Computed values

1. zinc-blende InP (F-43m), B on P's site, charge -2, no free-carrier scattering: PBEsol (partly with r2SCAN force constants) + T-matrix and Boltzmann transport (remark: the same calculation in r2SCAN missed its lab check on dopants that give free carriers; the defect's scattering is probably a little low) defect density threshold for 10% suppression of κ<sub>ph</sub> at T = 300 K 1.2e+19 per cm³, defect density threshold for 50% suppression of κ<sub>ph</sub> at T = 300 K 2.1e+20 per cm³
2. 4H-SiC (No. 186), vanadium substituting for Si, polytype 4H, cubic (k) Si site, charge state +1, direction-averaged, carrier scattering of phonons omitted: HSE06 (partly with r2SCAN force constants) + T-matrix and Boltzmann transport (remark: the same calculation in r2SCAN missed its lab check on dopants that give free carriers; the defect's scattering is probably a little low; from a small supercell, whose images affect the defect strongly) defect density threshold for 10% suppression of κ<sub>ph</sub> at T = 300 K 8.5e+18 per cm³, defect density threshold for 50% suppression of κ<sub>ph</sub> at T = 300 K 1.5e+20 per cm³
3. α-Al2O3 (R-3c), Fe on Al's site, neutral, 5 unpaired electrons, averaged over directions: HSE06 (partly with r2SCAN force constants) + T-matrix and Boltzmann transport (remark: the same calculation in r2SCAN missed its lab check; leaves out scattering by the defect's spin or reorientation) defect density threshold for 10% suppression of κ<sub>ph</sub> at T = 300 K 8.8e+19 per cm³
4. β-Si<sub>3</sub>N<sub>4</sub>, Zn<sub>Si</sub> center, -2 charge state, excluding phonon scattering by free carriers, isotropic average: PBEsol (partly with r2SCAN force constants) + T-matrix and Boltzmann transport (remark: the same calculation in r2SCAN missed its lab check on dopants that give free carriers; the defect's scattering is probably a little low; may not be converged in the phonon mesh; this method makes the pure crystal's conductivity far too high; a defect's relative effect may be much too large) defect density threshold for 10% suppression of κ<sub>ph</sub> at T = 300 K 3.5e+18 per cm³, defect density threshold for 50% suppression of κ<sub>ph</sub> at T = 300 K 5.4e+19 per cm³
5. C (No. 227), N<sub>C</sub> center, q = +1, without phonon-carrier scattering: PBEsol (partly with r2SCAN force constants) + T-matrix and Boltzmann transport (remark: the same calculation in r2SCAN missed its lab check on dopants that give free carriers) defect density threshold for 10% suppression of κ<sub>ph</sub> at T = 300 K 3.9e+19 per cm³
6. AlSb, Te<sub>Sb</sub> center, q = +1, without phonon-carrier scattering: r2SCAN + T-matrix and Boltzmann transport (remark: this method missed its lab check on dopants that give free carriers; the defect's scattering is probably a little low) defect density threshold for 10% suppression of κ<sub>ph</sub> at T = 300 K 6.4e+19 per cm³
7. AlAs, Mg<sub>i</sub> center, q = +2, without phonon-carrier scattering: HSE06 (partly with r2SCAN force constants) + T-matrix and Boltzmann transport (remark: the same calculation in r2SCAN missed its lab check on dopants that give free carriers; the defect's scattering is probably a little low) defect density threshold for 10% suppression of κ<sub>ph</sub> at T = 300 K 6.9e+18 per cm³, defect density threshold for 50% suppression of κ<sub>ph</sub> at T = 300 K 1.2e+20 per cm³
8. AlN, P<sub>Al</sub> center, +2 charge state, excluding phonon scattering by free carriers, isotropic average: PBEsol (partly with r2SCAN force constants) + T-matrix and Boltzmann transport (remark: the same calculation in r2SCAN missed its lab check on dopants that give free carriers; the defect's scattering is probably a little low) defect density threshold for 10% suppression of κ<sub>ph</sub> at T = 300 K 2.8e+19 per cm³, defect density threshold for 50% suppression of κ<sub>ph</sub> at T = 300 K 4.6e+20 per cm³